First-principles data

DFT-r2SCAN run on Ga8Ir3Lu3(013) in Immm finished: surface energy = 1.4 J/m2